Within RPBE, BN (boron nitride) [F-43m] (biaxial ε∥ = -2%, (001) plane) is found to have a directionally averaged hole effective mass (harmonic mean) of 0.519 m_0, a strain-induced change in total energy of 13.40 meV/atom and a mean in-plane normal stress in the tension-positive convention of -18.49 GPa.

CdTe (cadmium telluride) (biaxial ε∥ = +1.5%, (001) plane) was studied in DFT (PBEsol), where its directionally averaged hole effective mass (harmonic mean) equals 0.125 m_0, its strain-induced change in total energy equals 1.718 meV/atom and its mean in-plane normal stress in the tension-positive convention equals 0.581 GPa. Measurements on unstrained CdTe (zincblende, F-43m) find a hole mass of 0.66 m_e (77 K).

Within DFT (LDA), ordered Ga0.5Al0.5P [P-4m2] (biaxial ε∥ = +3.6%, (110) plane) is found to have a directionally averaged hole effective mass (harmonic mean) of 0.248 m_0, a strain-induced change in total energy of 20.38 meV/atom and a mean in-plane normal stress in the tension-positive convention of 4.435 GPa.

cubic BAs [F-43m] (-1.6% biaxial strain in the (111) plane) was studied in BLYP, where its directionally averaged hole effective mass (harmonic mean) equals 0.239 m_0, its strain-induced change in total energy equals 7.882 meV/atom and its mean in-plane normal stress in the tension-positive convention equals -5.548 GPa.

Within DFT (LDA), vacancy-ordered double perovskite cesium tellurium chloride [Fm-3m] is found to have a directionally averaged hole effective mass (harmonic mean) of 2.020 m_0.

K2Te [Fm-3m] (+2% biaxial strain in the (001) plane) was studied in DFT (PBE) (remark: doubtful), where its directionally averaged hole effective mass (harmonic mean) equals 2.342 m_0.

Within DFT (r2SCAN), Al2PAs [P-4m2] (+2% biaxial strain in the (001) plane) is found to have a directionally averaged hole effective mass (harmonic mean) of 0.304 m_0, a strain-induced change in total energy of 6.691 meV/atom and a mean in-plane normal stress in the tension-positive convention of 2.455 GPa.

Within DFT (PBEsol), rutile SnO2 [P42/mnm] (-1.5% biaxial strain in the (001) plane, other dimensions held) is found to have a directionally averaged hole effective mass (harmonic mean) of 1.356 m_0, a strain-induced change in total energy of 7.538 meV/atom and a mean in-plane normal stress in the tension-positive convention of -6.375 GPa.

Within WC, zinc-blende GaAs [F-43m] (-4.5% biaxial strain in the (111) plane) is found to have a directionally averaged hole effective mass (harmonic mean) of 0.086 m_0. Experiment gives unstrained GaAs (F-43m) a hole mass of 0.45 m_e (valence band mass).

Within DFT (r2SCAN), ordered AlAs0.75P0.25 [P-43m] is found to have a directionally averaged hole effective mass (harmonic mean) of 0.287 m_0 and a mixing energy relative to AlAs and AlP in the F-43m structure of 5.058 meV/atom.

Within DFT (PBE), marcasite-type ruthenium diphosphide (remark: doubtful) is found to have a directionally averaged hole effective mass (harmonic mean) of 0.252 m_0.

TiPdGe [F-43m] was studied in TASK, where its directionally averaged hole effective mass (harmonic mean) equals 0.688 m_0.

AlB2N3 [I-4m2] (+1.6% biaxial (001) strain at constant perpendicular cell length) was studied in PBE+D3(BJ) (remark: doubtful), where its directionally averaged hole effective mass (harmonic mean) equals 0.803 m_0.

defect chalcopyrite zinc aluminum selenide was studied in DFT (PBEsol) (remark: doubtful), where its directionally averaged hole effective mass (harmonic mean) equals 0.410 m_0.

CaCAs2 [R-3m] was studied in DFT (PBEsol), where its directionally averaged hole effective mass (harmonic mean) equals 0.172 m_0, its elastic stiffness constant C11 equals 30.88 GPa, its elastic stiffness constant C12 equals 24.67 GPa, its elastic stiffness constant C13 equals 27.04 GPa and its elastic stiffness constant C33 equals 61.99 GPa.

Within BLYP, HfSiS4 [I4_1/amd] is found to have a directionally averaged hole effective mass (harmonic mean) of 1.010 m_0.

Within DFT (PBEsol), HfNiGe [F-43m] (biaxial ε∥ = -1.2%, (001) plane) is found to have a directionally averaged hole effective mass (harmonic mean) of 0.528 m_0, a strain-induced change in total energy of 4.587 meV/atom and a mean in-plane normal stress in the tension-positive convention of -3.783 GPa.

Within WC, rock-salt calcium sulfide (uniaxially strained by +2.4% along [001], zero transverse strain) is found to have a directionally averaged hole effective mass (harmonic mean) of 0.482 m_0.

ordered Mg0.5Zn0.5O [P3m1] ([0001] axis strained uniaxially by +3%) was studied in DFT (r2SCAN) (remark: doubtful), where its directionally averaged hole effective mass (harmonic mean) equals 0.877 m_0.

ordered Cd0.5Zn0.5Se [P-4m2] was studied in DFT (PBEsol), where its directionally averaged hole effective mass (harmonic mean) equals 0.166 m_0.

Within DFT (PBE), fluorite-type barium fluoride (remark: doubtful) is found to have a directionally averaged hole effective mass (harmonic mean) of 3.917 m_0.

Within DFT (PBEsol), ZnSe (zinc selenide) (at 2 GPa) is found to have a directionally averaged hole effective mass (harmonic mean) of 0.227 m_0. As measured, ZnSe (zincblende, F-43m) at ambient pressure has a hole mass of 0.6 m_e.

Within DFT (PBEsol), NaNbS2 [P63/mmc] (-1% uniaxial strain along [0001]) is found to have a directionally averaged hole effective mass (harmonic mean) of 0.620 m_0.

NaNCO [R3m] (at 7.5 GPa) was studied in PW91, where its directionally averaged hole effective mass (harmonic mean) equals 2.050 m_0.

T2-MgAl2C2 was studied in PBEsol+D3(BJ), where its directionally averaged hole effective mass (harmonic mean) equals 0.600 m_0.

Ga2AlN3 [I-4m2] was studied in DFT (r2SCAN), where its directionally averaged hole effective mass (harmonic mean) equals 0.489 m_0.

Within DFT (r2SCAN), AlBPSb [P3m1] (at 3 GPa) is found to have a directionally averaged hole effective mass (harmonic mean) of 0.280 m_0.

antifluorite lithium telluride [Fm-3m] ([111] axis strained uniaxially by +2.4%) was studied in DFT (PBEsol), where its directionally averaged hole effective mass (harmonic mean) equals 0.455 m_0, its Hill-averaged shear modulus GH equals 18.42 GPa, its VRH Young's modulus equals 44.55 GPa, its strain-induced change in total energy equals 1.991 meV/atom and its uniaxial stress σ (positive in tension) equals 1.184 GPa.

tetragonal germanium dioxide was studied in r2SCAN+D3(BJ), where its directionally averaged hole effective mass (harmonic mean) equals 1.292 m_0.

Within PBEsol+D3, zinc-blende ZnS (at 12 GPa) is found to have a directionally averaged hole effective mass (harmonic mean) of 0.369 m_0. In the lab, ZnS (zincblende, F-43m) at ambient pressure shows a hole mass of 0.59 m_e (300 K).

Within DFT (PBE), GaInBP3 [P3m1] (remark: doubtful: the gap is so narrow that the bands may be inverted) is found to have a directionally averaged hole effective mass (harmonic mean) of 0.209 m_0.

fluorite-type barium chloride was studied in DFT (LDA), where its directionally averaged hole effective mass (harmonic mean) equals 1.067 m_0, its Hill-averaged shear modulus GH equals 14.26 GPa, its VRH Young's modulus equals 38.12 GPa, its elastic stiffness constant C11 equals 62.84 GPa and its elastic stiffness constant C12 equals 26.96 GPa.